First-principles data

Tb7FeI12 (space group R-3) by r2SCAN+rVV10 => density 6.14 g/cm³, energy above competing phases -5 meV/atom
NaB6 (space group Cmmm, orthorhombic) by r2SCAN => density 2.62 g/cm³, energy above competing phases 58 meV/atom; vs expt.: NaB6 (phase not stated): density = 2.12 g/cm³ (300 K, pycnometric)
Zn29In2O32 (space group Amm2, orthorhombic) by r2SCAN => density 5.97 g/cm³, energy above competing phases 86 meV/atom, cohesive energy 3.76 eV/atom
Be3AlN3 (space group R-3) by r2SCAN => density 3.13 g/cm³, cohesive energy 5.39 eV/atom
K6Mo2O9 (space group Fm-3m) by r2SCAN => density 2.71 g/cm³, energy above competing phases 46 meV/atom, cohesive energy 4.56 eV/atom
NiPtGe2 (space group Pmn2_1, orthorhombic) by r2SCAN => density 11.06 g/cm³, energy above competing phases 24 meV/atom, cohesive energy 4.88 eV/atom, states at Fermi level 0.30 per eV per atom
R8 Sn by PBEsol => density 6.53 g/cm³, energy above competing phases 70 meV/atom, states at Fermi level 0.21 per eV per atom; vs expt.: Sn (white tin, I41/amd): density = 7.3 g/cm³ (293 K)
Pb2YSbO6 (space group P2/c, monoclinic) by r2SCAN => density 8.26 g/cm³, energy above competing phases 12 meV/atom, cohesive energy 4.98 eV/atom
WIr (space group P2/m, monoclinic) by r2SCAN => density 20.94 g/cm³, energy above competing phases 42 meV/atom, cohesive energy 7.80 eV/atom, states at Fermi level 0.58 per eV per atom
CsNb30C15O6 (space group Cm, monoclinic) by r2SCAN => density 6.99 g/cm³, energy above competing phases 16 meV/atom, cohesive energy 7.24 eV/atom, states at Fermi level 0.31 per eV per atom
Na5Al32Ge4 (space group P4mm, tetragonal) by r2SCAN+rVV10 => density 2.87 g/cm³, energy above competing phases 29 meV/atom, cohesive energy 3.50 eV/atom, states at Fermi level 0.30 per eV per atom
BeAuF7 (space group P3) by r2SCAN+rVV10 => density 4.40 g/cm³, energy above competing phases 95 meV/atom, cohesive energy 3.27 eV/atom
YPd4Cu6Au2 (space group Immm) by r2SCAN => density 11.25 g/cm³, energy above competing phases 17 meV/atom
hexagonal Nd(OH)3 by r2SCAN => density 4.84 g/cm³, energy above competing phases -53 meV/atom; vs expt.: density = 4.95 g/cm³
TaCo3 (space group R-3m, rhombohedral) by r2SCAN => density 12.54 g/cm³, energy above competing phases 21 meV/atom, cohesive energy 5.62 eV/atom, states at Fermi level 0.75 per eV per atom; vs expt.: TaCo3 (α, Cu3Au type, Pm-3m): density = 12.25 g/cm³ (X-ray density, metastable phase, X-ray diffraction)
orthorhombic perovskite SmScO3 by r2SCAN => density 6.37 g/cm³, energy above competing phases -24 meV/atom
Ca8La8MnFe8Ta7O48 (space group P1, triclinic) by r2SCAN+U => density 6.61 g/cm³, energy above competing phases 10 meV/atom
KFe3(SO4)2(OH)6 (space group R-3m, rhombohedral) by r2SCAN+U => density 3.12 g/cm³, energy above competing phases -18 meV/atom; vs expt.: density = 3.09 g/cm³ (jarosite)
MgAl10O16 (space group R3m, rhombohedral) by r2SCAN => density 3.64 g/cm³, energy above competing phases 30 meV/atom, cohesive energy 6.34 eV/atom
Cs2Be17NiHf18Te18 (space group C2, monoclinic) by r2SCAN+rVV10 => density 7.15 g/cm³, cohesive energy 4.92 eV/atom, states at Fermi level 0.247 per eV per atom
Na3BiO4 (space group P2/c) by r2SCAN+rVV10 => density 5.56 g/cm³, energy above competing phases -76 meV/atom, cohesive energy 3.74 eV/atom
CsRbPtGe2 (space group P-1, triclinic) by r2SCAN+rVV10 => density 6.07 g/cm³, energy above competing phases 105 meV/atom, cohesive energy 3.45 eV/atom, states at Fermi level 0.55 per eV per atom
orthorhombic LiGaSe2 by r2SCAN+rVV10 => density 4.22 g/cm³, energy above competing phases -73 meV/atom, cohesive energy 3.55 eV/atom; vs expt.: density = 4.24 g/cm³ (single crystal, calculated from X-ray cell)
SrSc2S4 (space group Cmcm, orthorhombic) by r2SCAN => density 3.34 g/cm³, cohesive energy 5.38 eV/atom